compound & symmetry & case & theory & result & experiment \\
\hline
SeTeW & - & two-dimensional (2D) nanosheet, -2.4% biaxial strain in its plane & DFT (PBE) & valence band maximum below the vacuum level 4.7 eV & - \\
Al$_{2}$In$_{3}$N$_{6}$Sc & No. 157 & - & DFT (PBE) & B$_{0}$ 145 GPa & - \\
TaW & No. 65 & - & CHGNet 0.3.0 (machine-learned potential) & volume per atom 17 Å3/atom & - \\
monoclinic HfO$_{2}$ & No. 14 & +2% biaxial strain in the (001) plane, other dimensions held & PW91 & calculated band gap E$_{g}$ 3.9 eV & unstrained HfO2 (monoclinic, P21/c): band gap = 6.0 eV (approximate) \\